DFT results

| formula | system | theory | remark | initial-state In 1s core-level shift (CLS) from the mean In binding energy in the defect-free film [eV] | In 1s binding energy shift without final-state effects, relative to the same atom in the absence of the defect [eV] |
|---|---|---|---|---|---|
| amorphous indium gallium oxide with an atomic In:Ga ratio of 2:1 | In atom (bonded to 5 O; 3.78 Å from the defect) at an O vacancy (charge 0; the missing O was bonded to 2 In and 1 Ga; nearest metals In at 1.7 Å, In at 1.9 Å, Ga at 2.0 Å, In at 3.6 Å and In at 3.8 Å) | r2SCAN meta-GGA | not checked against measurements; a learned potential made the glass; with the core hole its sign may differ | 0.23 | 0.37 |
| non-crystalline In2O3 | In atom (neighbours O at 2.10, 2.12, 2.16 and 2.21 Å; H at 1.90 Å; nearest metal In at 3.28 Å; 1.9 Å from the defect) at interstitial H (charge -1; as H on metal; nearest metals In at 1.9 Å, In at 2.0 Å, In at 2.8 Å, In at 3.0 Å and In at 3.3 Å) | r2SCAN meta-GGA | not checked against measurements; a learned potential made the glass; usually not the lowest form at this charge; without the cell's charged background, about 0.2 eV higher per unit of positive charge; with the core hole its sign may differ | -0.13 | -0.47 |
| amorphous In-Ga-Zn oxide (In:Ga:Zn = 1:4:1) | In atom (with a share of the trapped electrons; neighbours O at 2.25, 2.26, 2.28 and 2.28 Å; nearest metal Ga at 2.93 Å; 4.62 Å from the defect) at interstitial H (charge -1; as a hydroxyl; nearest metals Ga at 2.4 Å, In at 2.7 Å, Ga at 3.0 Å, Ga at 3.3 Å and Ga at 3.4 Å) | r2SCAN meta-GGA | not checked against measurements; a learned potential made the glass; metals trap two of the electrons, and in HSE06 such forms are almost never as stable as charge +1; includes a lasting rearrangement of the glass; without the cell's charged background, about 0.2 eV higher per unit of positive charge; with the core hole its sign may differ | 0.41 | 0.23 |
| amorphous In-Ga-Zn-O (In:Ga:Zn = 4:1:1) | In atom (bonded to 4 O; to 5 O without the defect; 2.48 Å from the defect) at an O vacancy holding two H (charge +2; as one H on metal and a hydroxyl; the missing O was bonded to 4 In; nearest metals In at 2.1 Å, In at 2.3 Å, In at 2.5 Å, In at 2.6 Å and Ga at 3.3 Å) | r2SCAN meta-GGA | not checked against measurements; a learned potential made the glass; without the cell's charged background, about 0.2 eV higher per unit of positive charge; with the core hole its sign may differ | 0.83 | 0.58 |
| amorphous In-Ga-Zn-O (In:Ga:Zn = 3:2:1) | In atom (bonded to 6 O; 3.97 Å from the defect) at an O vacancy (charge 0; the missing O was bonded to 2 In, 1 Ga and 1 Zn; nearest metals Zn at 1.5 Å, Ga at 1.7 Å, In at 2.2 Å, In at 2.7 Å and In at 3.2 Å) | r2SCAN meta-GGA | not checked against measurements; a learned potential made the glass; with the core hole its sign may differ | 0.24 | 0.07 |
| amorphous In-Zn oxide (In:Zn = 1:1) | In atom (bonded to 5 O; 3.18 Å from the defect) at interstitial H (charge +1; as a hydroxyl; nearest metals Zn at 2.5 Å, Zn at 2.6 Å, Zn at 2.6 Å, In at 2.6 Å and In at 2.8 Å) | r2SCAN meta-GGA | not checked against measurements; a learned potential made the glass; without the cell's charged background, about 0.2 eV higher per unit of positive charge; with the core hole its sign may differ | 0.57 | 0.10 |
| amorphous In-Ga-Zn-O (In:Ga:Zn = 3:1:1) | In atom (bonded to 4 O; 3.08 Å from the defect) at an O vacancy (charge 0; the missing O was bonded to 2 In and 1 Ga; nearest metals In at 1.6 Å, Ga at 1.7 Å, In at 2.2 Å, In at 3.1 Å and Zn at 3.5 Å) | r2SCAN meta-GGA | not checked against measurements; a learned potential made the glass; with the core hole its sign may differ | 0.10 | 0.16 |
| amorphous indium gallium oxide with an atomic In:Ga ratio of 1:1 | In atom (bonded to 5 O; 3.43 Å from the defect) at an O vacancy (charge +2; the missing O was bonded to 1 In and 2 Ga; nearest metals Ga at 1.9 Å, Ga at 2.1 Å, In at 2.4 Å, In at 3.4 Å and In at 3.6 Å) | r2SCAN meta-GGA | not checked against measurements; a learned potential made the glass; without the cell's charged background, about 0.2 eV higher per unit of positive charge; with the core hole its sign may differ | 0.77 | 0.40 |
| amorphous In-Ga-Zn-O (In:Ga:Zn = 2:3:1) | In atom (neighbours O at 2.05, 2.06, 2.14, 2.24, 2.48 and 2.55 Å; nearest metal Ga at 3.05 Å; 2.73 Å from the defect) at interstitial H (charge +1; as a hydroxyl; nearest metals Zn at 2.3 Å, Ga at 2.6 Å, In at 2.6 Å, In at 2.7 Å and Ga at 2.9 Å) | r2SCAN meta-GGA | not checked against measurements; a learned potential made the glass; without the cell's charged background, about 0.2 eV higher per unit of positive charge; with the core hole its sign may differ | 0.21 | 0.37 |
| amorphous In-Ga-Zn-O (In:Ga:Zn = 1:2:1) | In atom (with a share of the trapped electrons; neighbours O at 2.17, 2.26, 2.27 and 2.43 Å; nearest metal Zn at 2.80 Å; 1.64 Å from the defect) at an O vacancy (charge 0; the missing O was bonded to 1 In and 2 Zn; nearest metals Zn at 1.6 Å, In at 1.6 Å, Zn at 1.9 Å, Ga at 3.4 Å and Ga at 3.6 Å) | r2SCAN meta-GGA | not checked against measurements; a learned potential made the glass; with the core hole its sign may differ | 0.41 | 0.10 |